DFT results

O(2×2)/Ru(0001) surface with hcp-site O at 1/4 ML coverage, Cl atom (bonded to Si; one of 3 alike) of intact adsorbed Si2Cl6, coverage 0.99 per nm²; r²SCAN ΔSCF on r²SCAN+rVV10 geometries (remark: its lab check passed, but had no case like this; at best metastable, as a reacted form is lower); BE(Cl 2p3/2) relative to the Fermi edge with single-line experimental calibration: 199.13 eV
uncovered (111) face of rhodium, Cl atom (bonded to 3 Rh of the surface; one of 2 alike) of reacted InCl3 (split into ClIn (on Rh) and 2 × Cl (on Rh)), coverage 1.01 per nm²; PBEsol ΔSCF on r²SCAN+rVV10 geometries (remark: its lab check passed, but had no case like this; other products may be lower); BE(Cl 2p3/2) relative to the Fermi edge with single-line experimental calibration: 198.77 eV
bare Mo(110), Cl atom (bonded to 3 Mo of the surface; one of 2 alike) of reacted BCl3 (split into BCl (on Mo) and 2 × Cl (on Mo)), coverage 0.89 per nm²; PBEsol ΔSCF on r²SCAN+rVV10 geometries (remark: its lab check passed, but had no case like this; other products may be lower); BE(Cl 2p3/2) relative to the Fermi edge with single-line experimental calibration: 199.45 eV
OH-terminated MgO(111) with a bridging OH density of 13.1 nm⁻², Cl atom (bonded to Al; accepting an H bond from O; one of 3 alike) of intact adsorbed AlCl3, coverage 1.09 per nm²; r²SCAN ΔSCF on r²SCAN+rVV10 geometries (remark: its lab check passed, but had no case like this); chlorine 2p3/2 ionisation energy referred to the adsorbate-free surface's vacuum level after calibration against a single measured line: 200.51 eV
uncovered (111) face of iridium, Cl atom (in Cl5W; bonded to W, and to Ir of the surface; one of 4 alike) of reacted WCl6 (split into Cl5W (on Ir) and Cl (on Ir)), coverage 0.98 per nm²; RPBE ΔSCF on r²SCAN+rVV10 geometries (remark: its lab check passed, but had no case like this; other products may be lower); BE(Cl 2p3/2) relative to the Fermi edge with single-line experimental calibration: 198.32 eV
gaseous phosphoryl chloride (POCl3), Cl atom (bonded to P; one of 3 alike), isolated molecule; HSE06 ΔSCF on r²SCAN+rVV10 geometries; vacuum-referenced Cl 2p3/2 core-level binding energy calibrated against one experimental peak: 207.25 eV; Cl 2p3/2 core-level shift with respect to H-bound Cl in gaseous HCl: -0.14 eV
bare amorphous Al2O3, Cl atom (bonded to Hf, and to Al of the surface; one of 2 alike) of intact adsorbed HfCl4, coverage 0.90 per nm²; r²SCAN ΔSCF on r²SCAN+rVV10 geometries (remark: its lab check passed, but had no case like this; one small patch, and a learned potential made the glass; at best metastable, as a reacted form is lower); chlorine 2p3/2 ionisation energy referred to the adsorbate-free surface's vacuum level after calibration against a single measured line: 205.41 eV
amorphous SiO2 with 4.1 F per nm², Cl atom (bonded to Si of the surface) of reacted BCl3 (split into BCl2 (on O) and Cl (on Si)), coverage 0.69 per nm²; PBEsol ΔSCF on r²SCAN+rVV10 geometries (remark: its lab check passed, but had no case like this; one small patch, and a learned potential made the glass; the surface is metastable, as it has a lower form; other products may be lower); chlorine 2p3/2 ionisation energy referred to the adsorbate-free surface's vacuum level after calibration against a single measured line: 205.98 eV
pristine surface of amorphous InGaZnO4, Cl atom (bonded to Hf, and to In of the surface) of intact adsorbed HfCl4, coverage 0.86 per nm²; PBEsol ΔSCF on r²SCAN+rVV10 geometries (remark: its lab check passed, but had no case like this; one small patch, and a learned potential made the glass); chlorine 2p3/2 ionisation energy referred to the adsorbate-free surface's vacuum level after calibration against a single measured line: 204.76 eV
clean AlN(10-10) slab, Cl atom (bonded to Al of the surface) of reacted HCl (split into Cl (on Al) and H (on N)), coverage 1.08 per nm²; PBEsol ΔSCF on r²SCAN+rVV10 geometries (remark: its lab check passed, but had no case like this; other products may be lower); chlorine 2p3/2 ionisation energy referred to the adsorbate-free surface's vacuum level after calibration against a single measured line: 203.43 eV
hydroxylated monoclinic HfO2(-111), with 2.3 terminal OH and 2.3 bridging OH per nm², Cl atom (in ClF, which has no bond to the surface; bonded to F) of reacted ClF3 (split into ClF2 (on Hf) and F (on Hf)), coverage 0.76 per nm²; PBEsol ΔSCF on r²SCAN+rVV10 geometries (remark: its lab check passed, but had no case like this; other products may be lower; less sure, as electrons probably drifted into a level that the hole pulls down); chlorine 2p3/2 ionisation energy referred to the adsorbate-free surface's vacuum level after calibration against a single measured line: 205.55 eV
clean GaN(10-10) slab, Cl atom (in BCl2; bonded to B; one of 2 alike) of reacted BCl3 (split into BCl2 (on N) and Cl (on Ga)), coverage 1.01 per nm²; PBEsol ΔSCF on r²SCAN+rVV10 geometries (remark: its lab check passed, but had no case like this; other products may be lower); chlorine 2p3/2 ionisation energy referred to the adsorbate-free surface's vacuum level after calibration against a single measured line: 205.63 eV
clean Si-Co-Si trilayer-terminated CoSi2(111), Cl atom (in Cl3Hf; bonded to Hf, and to Si of the surface; one of 2 alike) of reacted HfCl4 (split into Cl3Hf (on Co and Si) and Cl (on Co and Si)), coverage 0.91 per nm²; RPBE ΔSCF on r²SCAN+rVV10 geometries (remark: its lab check passed, but had no case like this; other products may be lower); BE(Cl 2p3/2) relative to the Fermi edge with single-line experimental calibration: 198.81 eV
bare monoclinic-phase ZrO2 (-111) substrate, Cl atom (bonded to 2 Zr of the surface; one of 2 alike) of the adsorbed product of the step HfCl3* → HfCl2* + Cl* (earlier: HfCl4 dissociates at its bond to Cl), coverage 0.75 per nm²; HSE06 ΔSCF on r²SCAN+rVV10 geometries (remark: its lab check passed, but had no case like this; the product may have lower forms); chlorine 2p3/2 ionisation energy referred to the adsorbate-free surface's vacuum level after calibration against a single measured line: 203.20 eV
gaseous silicon tetrachloride (SiCl4), Cl atom (bonded to Si; one of 4 alike), isolated molecule; PBEsol ΔSCF on r²SCAN+rVV10 geometries; vacuum-referenced Cl 2p3/2 core-level binding energy calibrated against one experimental peak: 206.69 eV; Cl 2p3/2 core-level shift with respect to H-bound Cl in gaseous HCl: -0.70 eV
(OH + H)/Si(100)-(2×1) (one pair per dimer, all OH on one side of the row), Cl atom (bonded to Si of the surface) of reacted BCl3 (split into BCl2HO (with OH from the slab, with no bond to the surface) and Cl (on Si)), coverage 0.85 per nm²; r²SCAN ΔSCF on r²SCAN+rVV10 geometries (remark: its lab check passed, but had no case like this; other products may be lower); chlorine 2p3/2 ionisation energy referred to the adsorbate-free surface's vacuum level after calibration against a single measured line: 203.62 eV